{"compound": "Pt-Pd-Zn compound Pt2Pd3Zn2", "space_group": "C2/m", "system": "(100) facet, 8.7 Å film", "method": "DFT (PBEsol)", "average DOS within approximately ±0.2 eV of the Fermi level [states/eV per atom]": 0.872}
{"compound": "Ti-Nb-Al compound TiNbAl6", "space_group": "C2/m", "system": "(010) facet, 9.5 Å film", "method": "WC", "average DOS within approximately ±0.2 eV of the Fermi level [states/eV per atom]": 0.596}
{"compound": "Cu-Al compound Cu5Al", "space_group": "P-62m", "system": "(10-10) facet, 11.5 Å film", "method": "r2SCAN+D4", "average DOS within approximately ±0.2 eV of the Fermi level [states/eV per atom]": 0.358}
{"compound": "W2Al", "system": "(11-20) film, about 13 Å thick ({110} on the underlying cubic axes), with Pt for the outermost Al", "method": "WC", "average DOS within approximately ±0.2 eV of the Fermi level [states/eV per atom]": 0.732}
{"compound": "LaPdMnGe2", "space_group": "I-4m2", "system": "(100) surface, 6.4 Å film", "method": "HISS", "average DOS within approximately ±0.2 eV of the Fermi level [states/eV per atom]": 0.437, "spin polarisation of the electronic states near the Fermi level [%]": 32.36, "max. atomic spin moment ms [Bohr magnetons]": 4.292}
{"compound": "Pd-Au-Ag compound Pd2Au5Ag2", "system": "(001)-oriented film, about 8 Å thick (on the ordered crystal's own axes), with Cu for the outermost Au", "method": "hybrid DFT (HSE06)", "remark": "doubtful", "average DOS within approximately ±0.2 eV of the Fermi level [states/eV per atom]": 0.195}
{"compound": "lanthanum ruthenium silicide La2RuSi", "space_group": "R3m", "system": "(11-20) facet, 10.4 Å film", "method": "DFT (PBEsol)", "average DOS within approximately ±0.2 eV of the Fermi level [states/eV per atom]": 1.090}
{"compound": "Y-Ag-Cu compound YAgCu", "space_group": "I4mm", "system": "(110) facet, 5.0 Å film", "method": "DFT (r2SCAN)", "average DOS within approximately ±0.2 eV of the Fermi level [states/eV per atom]": 0.778}